Computed values

the gas-phase protolysis Rh(MeCp)(chd) + HBr → Rh(chd)Br + MeCpH, MeCpH: 1-methylcyclopentadiene, chd: 1,3-cyclohexadiene by transition-state theory with Eckart tunneling on PBE0-D3(BJ)//ωB97X-D3(BJ) (remark: the same calculation in ωB97M-V missed its lab check on rates; a lower saddle may exist) → log10 of the high-pressure-limit rate constant (cm³ molecule⁻¹ s⁻¹) at 100 °C -21.3, log10 of the high-pressure-limit rate constant (cm³ molecule⁻¹ s⁻¹) at 200 °C -19.7, log10 of the high-pressure-limit rate constant (cm³ molecule⁻¹ s⁻¹) at 300 °C -18.7, log10 of the high-pressure-limit rate constant (cm³ molecule⁻¹ s⁻¹) at 400 °C -17.9
gaseous Rh(MeCp)(cod), name: (1,5-cyclooctadiene)(methylcyclopentadienyl)rhodium by G0W0@ωB97X-D3(BJ)//ωB97X-D3(BJ) (remark: not checked against measurements) → EB of occupied level 7 (numbered from the HOMO, degenerate levels grouped) 9.9 eV, EB of occupied level 8 (numbered from the HOMO, degenerate levels grouped) 11.1 eV, EB of occupied level 9 (numbered from the HOMO, degenerate levels grouped) 12.0 eV, EB of occupied level 10 (numbered from the HOMO, degenerate levels grouped) 12.2 eV, EB of occupied level 11 (numbered from the HOMO, degenerate levels grouped) 12.4 eV, EB of occupied level 12 (numbered from the HOMO, degenerate levels grouped) 12.7 eV
amorphous Ga2O3, Ga atom (bonded to 4 O; 3.83 Å from the defect) at interstitial H (charge +1; as a hydroxyl; nearest metals Ga at 2.4 Å, Ga at 2.7 Å, Ga at 3.1 Å, Ga at 3.3 Å and Ga at 3.3 Å) by HSE06 on r2SCAN geometries (remark: such values missed their lab check; a learned potential made the glass) → ⁷¹Ga quadrupole coupling C_Q (eQV_zz/h) -25.4 MHz
orthorhombic Pca2_1 ZrO2 with La and Sc on 6.25% and 6.25% of the cation sites and compensating V_O on 3.12% of the O sites, fully relaxed, one Zr28La2Sc2O62 special quasirandom structure (SQS), single-domain, x_1 along the long axis and x_3 along P, with P referenced to fluorite by r²SCAN (remark: not checked against measurements; a more distorted form of the stress-free polar phase is lower) → elastic stiffness coefficient c11 (Voigt notation) 315 GPa, elastic stiffness coefficient c22 (Voigt notation) 346 GPa, elastic stiffness coefficient c33 (Voigt notation) 357 GPa, elastic stiffness coefficient c23 (Voigt notation) 122 GPa, elastic stiffness coefficient c13 (Voigt notation) 104 GPa, elastic stiffness coefficient c12 (Voigt notation) 126 GPa
a-GaZnO (Ga:Zn = 1:2), O atom (bonded to 1 Ga and 2 Zn; 3.77 Å from the defect) at an O vacancy holding one H (charge -1; as H on metal; the missing O was bonded to 1 Ga and 3 Zn; nearest metals Ga at 1.8 Å, Zn at 2.1 Å, Zn at 2.2 Å, Zn at 2.8 Å and Zn at 3.2 Å) by LAK on r2SCAN geometries (remark: such values missed their lab check; a learned potential made the glass; metals trap two of the electrons, and in HSE06 such forms are almost never as stable as charge +1; the sign means little, as η is near 1) → C_Q(¹⁷O) -4.25 MHz
C [Fd-3m], Si on C's site next to interstitial C, charge +1, C1 but nearly Cs symmetry, local vibrational mode: the 3rd highest of 3, mostly of atoms other than the defect's C by r²SCAN → fraction of the mode's kinetic energy on one C atom 1.30 Å from the defect C atom 0.41, mode kinetic energy fraction on the larger contributor of 2 nearby C atoms 0.38, fraction of the mode's kinetic energy on a nearby C atom (smaller contribution of 2 such atoms) 0.11, KE(defect C)/KE(mode) 0.03
a-InGaO (In:Ga = 1:5), O atom (bonded to 1 In and 2 Ga at 1.88 to 2.17 Å), defect-free quenched configuration #8 by r²SCAN (remark: such values missed their lab check; a learned potential made the glass; the sign means little, as η is near 1) → C_Q(¹⁷O) -3.00 MHz, ηQ 0.94
the aqueous reaction H2O + Ge(OH)(OGeOH) → Ge(OH)2 + Ge(OH)2, undissociated molecules at 1 mol/L in pure water, no explicit solvent by ωB97M-V/C-PCM//B3LYP-D4 (remark: checked against only a few measurements) → G(products) − G(reactants) at 25 °C 0.8 kJ mol⁻¹
monoclinic HfO2 [P21/c], Ba on Hf's site next to Ta on Hf's site, net spin 0 μB at charge +1 and 1 μB at charge 0 by DD-r2SCAN (remark: one charge is never the lowest (negative U)) → (+1/0) CTL above the VBM 1.77 eV, (+1/0) CTL below the CBM 4.81 eV
HfCp(NMe2)3 adsorbed on fluorinated bixbyite Y2O3(111), with 3.1 bridging F per nm², non-dissociative adsorption, θ = 0.52 nm⁻² by rev-vdW-DF2//r2SCAN+rVV10 (remark: not checked against measurements) → adsorbate binding energy Eb (more negative = stronger binding) -1.39 eV
α-aluminum(III) oxide [R-3c], defect pair of a Mg dopant on an Al site and a Mg dopant on an Al site (Mg_{Al}–Mg_{Al}), lowest formation energy configuration for each q by HSE06 (remark: the supercell may bias an open shell's anisotropy; not checked against measurements) → algebraically smallest eigenvalue of Pij, the elastic dipole tensor, in the -1 charge state with EF at the valence-band edge (positive if the crystal expands) 9.4 eV, intermediate principal value of the elastic dipole tensor (positive = expansive) for charge state -1, Fermi level at the VBM 18.3 eV, elastic dipole tensor, max. principal value (q = -1, EF at VBM, > 0 for expansion) 21.1 eV
a-InGaO (In:Ga = 1:2), Ga atom (bonded to 4 O; to 5 O without the defect; 2.03 Å from the defect) at an O vacancy (charge +2; the missing O was bonded to 1 In and 2 Ga; nearest metals Ga at 2.0 Å, Ga at 2.1 Å, In at 2.2 Å, Ga at 3.3 Å and Ga at 3.5 Å) by LAK on r2SCAN geometries (remark: such values missed their lab check; a learned potential made the glass) → ⁷¹Ga quadrupole coupling C_Q (eQV_zz/h) -11.2 MHz
Ti(OiPr)4 adsorbed on chlorinated rutile TiO2(110), with 2.6 terminal Cl and 2.6 bridging Cl per nm², non-dissociative adsorption, θ = 0.44 nm⁻² by r2SCAN+rVV10 (remark: partly dissociated, with a bond stretched by over 18%; a bond of the surface opens) → Bader charge on the adsorbate (net, positive for electron loss) 0.29 e, vacuum level shift ΔE_vac due to adsorption -0.88 eV
sodium-doped CdTe (F-43m) with a dopant concentration of 9.0×10²⁰ atoms/cm³ (6.25% of the cadmium replaced), non-SOC calculation, ordered array of charge-neutral dopants, undoped r2SCAN+rVV10 cell parameters by TASK on r2SCAN geometries (remark: not checked against measurements) → v_doped/v_undoped (band velocity at the Fermi surface, supercell folding corrected) 0.88, Bloch character of the unfolded band at the Fermi energy 89 %, Na character of the band at the Fermi surface 0.1 %, projected weight of the undoped band on the atom to be replaced, at the Fermi surface 1.1 %
Ni3Si [Pm-3m], L12 structure, in tension along [111], other stresses relaxed by RPBE (remark: the same calculation in r2SCAN missed its lab check; in r2SCAN an instability sets in before the peak) → ideal strength in tension (first peak of the true stress vs. strain curve) 28.5 GPa
O vacancy with 2 La in place of 2 Hf beside it near the interface of orthorhombic HfO2(100) on amorphous SiO2, in o-HfO2, 0.7 Å away from interface 1 by r²SCAN (remark: one site in one model; a lower state of another sort isn't counted; includes a wider rearrangement of the stack; not checked against measurements) → passivation reaction energy (negative if exothermic) exchanging atoms with double hcp La and hcp Hf (Fermi level at mid-gap of orthorhombic HfO2) -0.41 eV
Si(110), with one F on each top Si atom, etch step H(g) → H (on the site's own Si), with the surface's Si-Si parted (the first reaction of H• near the Si-Si back bond of (*Si)(*SiF)SiF2; once the site has reacted with 1 F2), 1.25 nm² cell by HSE06-D3(BJ)//r2SCAN+rVV10 with a ωB97M-V cluster correction (remark: not checked against measurements) → energy of the product state with respect to the non-interacting reactants -1.28 eV
rock-salt SrO with 8 Ba for Sr in 16 formula units, one quasi-random cell, stress-free by HSE06 on r2SCAN+rVV10 geometries (remark: not checked against measurements) → energy referenced to 0.5 SrO and 0.5 BaO in the rock-salt structure 57.2 meV per formula unit
Rh(C2H4)2Cp + CH3SH → Rh(C2H4)2(CH3S) + CpH (gas phase) by r2SCAN-D4//ωB97X-D3(BJ) (remark: the same calculation in ωB97M-V missed its lab check on transition metals' reaction enthalpies) → ΔH_rxn at 298 K 108.0 kJ mol⁻¹
[Rh(H2O)6]^3+ + C3H4N2 <=> [Rh(C3H4N2)(H2O)5]^3+ + H2O (aqueous), ligand, in any protonation state: imidazole by PBE0-D3(BJ)/SMD//B3LYP-D4 with 12 explicit outer waters (remark: the same calculation in ωB97M-V/SMD missed its lab check; the method's mean absolute error on like measurements is 3.3 log units) → log10 of the association constant at 25 °C 12.3
α-quartz SiO2 [P3221], F on O's site next to Sn on Si's site, net spin 1 μB at charge 0 and 0 μB at charge -1, in a metastable form at charge 0 by HSE06 (remark: it has rearranged away from the named sites; one vibration describes it poorly; such barriers missed their lab check, and real ones can be far lower) → classical electron trapping barrier from configuration-coordinate potential energy curves, defect charge 0 before capture 1.09 eV, nonradiative electron capture barrier in the Marcus approximation, charge state 0 before capture 0.72 eV, hole capture barrier from Marcus theory (initial charge state -1) 1.26 eV
amorphous In-Zn oxide (In:Zn = 2:1), O atom (bonded to 4 Zn; 3.41 Å from the defect) at an O vacancy (charge 0; the missing O was bonded to 1 In and 3 Zn; nearest metals Zn at 1.9 Å, In at 2.2 Å, Zn at 2.3 Å, Zn at 2.3 Å and In at 3.3 Å) by HSE06 on r2SCAN geometries (remark: such values missed their lab check; a learned potential made the glass; includes a lasting rearrangement of the glass) → C_Q(¹⁷O) -2.25 MHz
gaseous GeI2, name: diiodogermylene by binary-encounter-Bethe (BEB) theory on G0W0 levels//ωB97X-D3(BJ) (remark: this method missed its lab check) → maximum of the total ionization cross section σ_ion(E) for electron collisions 15.5 Å²
gas-phase reaction GaMe2(CH2tBu) → GaMe2 + CH2tBu by a collision-limit estimate on PBE0-D3(BJ) (remark: not checked against measurements) → log10 of the upper-bound first-order rate constant (s⁻¹) in the high-pressure limit at 400 °C -2.7